According to optB88-vdW//rev-vdW-DF2, atomic H coadsorbed with 9.1 preadsorbed C atoms per nm² on Mo(110) (supercell area of 1.75 nm²) (remark: the same calculation in rev-vdW-DF2 missed its lab check on clean surfaces; the surface itself rearranges; the layer rearranges into a lower form than its reference; may include a further rebuilding of the surface) has a formation energy w.r.t. H2 gas of -1.27 eV.
According to r²SCAN+rVV10//rev-vdW-DF2, Ta(NH)F3* on the N-terminated ε-TaN(10-11) surface (remark: the same calculation in rev-vdW-DF2 missed its lab check) has an E_form using solid Ta and HF, NH3 and H2 gases as references of -7.92 eV.